DFT results

compound  symmetry  system  theory  remark  result
Cd6TiO8  Fm-3m  at 4 GPa  PET-MAD-S 1.6 (machine-learned potential)  -  cell volume per atom 13 A^3/atom
rock-salt CdO  -  on the lattice of CaO  GGA-PBEsol  -  DOS within ~0.2 eV of EF 0.271 states/eV per atom; Fermi velocity averaged over the Fermi surface 2.270 10⁵ m/s; Hill shear modulus 42.27 GPa; modulus of elasticity (Hill average) 113.4 GPa; elastic stiffness coefficient c11 166.8 GPa; elastic stiffness coefficient c12 95.18 GPa
Y3GaO6  R3  -  HSE06+BSE  -  refractive index at 589 nm including excitonic effects 2.095
VWMoMn  P42/mmc  -1% uniaxial strain along [001]  MACE-MPA-0 (machine-learned potential)  -  cell volume per atom 14 A^3/atom
NbMo3Se7Te  P3m1  -2% biaxial strain in the (0001) plane  r2SCAN+D3(BJ)  -  DOS within ~0.4 eV of EF 0.303 states/eV per atom; energy difference ΔE with respect to the unstrained lattice 12.12 meV per atom; average in-plane stress (tensile positive) -4.507 GPa
KAgC2N2  R-3m  -  HSE06 hybrid DFT  doubtful: two programs disagree under PBEsol  a-axis length 4.350 angstrom
CaYPd2Sn2  P-3m1  -  r2SCAN meta-GGA  -  ρ_calc 7.015 g/cc; average nearest-neighbor distance 2.887 angstrom; a-axis length 4.706 angstrom; c-axis length 7.149 angstrom; average Pd-site bond length (3 nearest neighbors) 2.721 angstrom
C18H4I4N4S4  P-1  -  rVV10  -  calculated direct band gap 1.385 eV
MoTiSe4  Cmmm  -  r2SCAN meta-GGA  -  ρ_calc 5.757 g/cc; average nearest-neighbor distance 2.493 angstrom; a-axis length 8.671 angstrom; lattice parameter b 8.815 angstrom; c-axis length 3.469 angstrom; average Mo-site bond length (6 nearest neighbors) 2.522 angstrom
MoW3S7Te  P3m1  -  GFN1-xTB (tight binding)  doubtful: it relaxed to a cell whose proportions differ from the given one's by over 8%  Hill shear modulus 38.92 GPa; modulus of elasticity (Hill average) 97.57 GPa; elastic stiffness coefficient c11 200.5 GPa; elastic stiffness coefficient c12 27.60 GPa; elastic stiffness coefficient c13 16.30 GPa
CuFeBi  P4/nmm  +1.6% uniaxial strain along [001]  HSE06 hybrid DFT  -  net magnetic moment μ 0.9 Bohr magnetons per atom
SrCaPt6In4  P6/mmm  -  PET-MAD-S 1.6 (machine-learned potential)  -  elastic stiffness coefficient c44 49.65 GPa; polycrystalline Poisson's ratio ν (Hill average) 0.303; speed of sound (longitudinal, polycrystalline) 3.950 km/s; aggregate shear-wave velocity VS 2.098 km/s; Debye temperature from elastic wave velocities 254.2 K